First-principles data

We ran r2SCAN+rVV10 on CrP2Se6 (R3) and found that its calculated total gap width in the non-metallic spin channel is 1.93 eV.
We ran r2SCAN on rhombohedral Ni2FePdO6 (R3) and found that its calculated total gap width in the non-metallic spin channel is 1.03 eV.
We ran r2SCAN on hexagonal perovskite Ba3NiIr2O9 and found that its calculated total gap width in the non-metallic spin channel is 2.78 eV.
When gamma-Ti3O5 (C2/c) is calculated with r2SCAN, the calculated total gap width in the non-metallic spin channel is 3.99 eV.